First-principles data

At the HSE06 hybrid DFT level, interstitial Rh in 4H-carborundum (4H polytype, charge 0, spin 1/2, about C1 symmetry, nucleus: Si with 4 C at 1.85 to 2.03 Å and 1 Rh at 2.26 Å, 1.97 Å from the atom with the most spin) (remark: the isotropic part lacks core polarization) shows a ²⁹Si principal hyperfine coupling constant (smallest in magnitude) of 19.8 MHz, an intermediate-magnitude principal value of the ²⁹Si hyperfine tensor of 20.7 MHz and a largest-magnitude principal component of A(²⁹Si) of 21.9 MHz.

According to HSE06 hybrid DFT, a pair made of Mg on the Si site and P on the Si site in beta-trisilicon tetranitride (charge 0, spin 1/2, about C1 symmetry, nucleus: Si with 4 N at 1.73 to 1.74 Å, 3.31 Å from the atom with the most spin) (remark: the isotropic part lacks core polarization) has a ²⁹Si principal hyperfine coupling constant (smallest in magnitude) of 3.36 MHz, an intermediate-magnitude principal value of the ²⁹Si hyperfine tensor of 4.84 MHz and a largest-magnitude principal component of A(²⁹Si) of 4.99 MHz.